First-principles data

Crystal, Case, Functional, Remark, Result
interstitially incorporated H close to where an amorphous Al2O3 film meets a single layer of WSe2, "0.4 Å into the monolayer WSe2 from interface 2, bonded to 1 O at charge +1, bonded to 2 Al at charge -1", r²SCAN+rVV10, one site in one model; one charge is only metastable; its depth differs with its charge; the same calculation in HSE06 missed its lab check, +1/0 transition energy above the valence-band top of single-layer WSe2 2.20 eV; 0/-1 transition energy above the valence-band top of single-layer WSe2 -0.18 eV
interstitially incorporated H close to where an amorphous HfO2 film meets a single layer of WSe2, "5.6 Å into the amorphous HfO2 from interface 2, bonded to 1 O at charge +1, bonded to 3 Hf at charge -1", HSE06+D3(BJ), one site in one model; this method missed its lab check, +1/-1 transition energy above the valence-band top of single-layer WSe2 1.62 eV; adiabatic (+1/-1) trap level below the monolayer WSe2 conduction band 0.13 eV; Fermi level above the amorphous HfO2 VBM at which charge states +1 and -1 have equal formation energy 3.93 eV; (+1/-1) charge transition level below the CBM of amorphous HfO2 1.63 eV